Task: estimate the rev-vdW-DF2 result for Re3S5Te in No. 8.
Answer: atomic volume 19.0 A^3/atom

Task: estimate the MACE-MPA-0+D3(BJ) (machine-learned potential) result for In2AlBAs4 in No. 38 (+1.5% (001) biaxial strain).
Answer: atomic volume 23.5 A^3/atom